First-principles data

formula	symmetry	case	functional	remark	result
delafossite PtCoO₂	-	Ta on the Pt site (Ta_Pt), site fraction 1/7	HSE	doubtful: the average over energy may be far from the value at the Fermi level itself, and can even change the other way	electronic density of states near the Fermi level (within about 0.4 eV) 0.118 states/eV per atom
WMo₃Ge₅Si₃	P4mm, tetragonal	neutral Ge-on-Si antisite defect (Ge_Si) (next to 1 Ge, 1 Mo, 4 Si and 4 W), 48-atom simulation cell	r²SCAN	-	electronic density of states near the Fermi level (within about 0.4 eV) 0.165 states/eV per atom
Hf₈Co₄SnSb₃	Cm, monoclinic	-	r²SCAN	-	formation energy -0.45 eV/atom
La₂NiCuO₆	R-3, rhombohedral	(11-20)-oriented surface, thickness t = 8.2 Å	LDA	-	electronic density of states near the Fermi level (within about 0.2 eV) 0.454 states/eV per atom